Task: estimate the r2SCAN + T-matrix and Boltzmann transport result for vanadium substituting for silicon in 4H-carborundum (space group P6₃mc) (4H polytype, quasi-cubic (k) Si site, charge +1, no free-carrier scattering, 1e20 defects/cm³) (remark: this method missed its lab check on dopants that give free carriers; the defect's scattering is probably a little low).
Answer: phonon thermal conductivity normal to the c-axis at room temperature 262 W/m-K and lattice contribution to the thermal conductivity in the c direction at room temperature 224 W/m-K